Computed values

When K1 N3 in R-3m is calculated with DFT-r2SCAN, the effective mass of electrons is 1.05 mₑ. When Na3 S2 Sb1 Se2 in Fmm2 is calculated with DFT-r2SCAN, the effective mass of electrons is 0.81 mₑ. We ran AM05 on At2 Cs2 K1 Na1 O1 in Immm and found that its effective mass of electrons is 0.29 mₑ. When MgGeO3 in P21/m is calculated with rVV10, the effective mass of electrons is 0.35 mₑ. When Mg2 Nb2 O7 in C2/m is calculated with r²SCAN+rVV10, the effective mass of electrons is 1.95 mₑ. When ZnGa4P4S in R3m is calculated with r²SCAN+D3(BJ)-ATM, the effective mass of electrons is 0.33 mₑ. When ordered Cs1.5Li1.5As in R-3m is calculated with DFT-r2SCAN, the effective mass of electrons is 0.23 mₑ. We ran BEEF-vdW on ordered Ga0.8Al0.2P0.8As0.2 in Imm2 and found that its effective mass of electrons is 0.12 mₑ.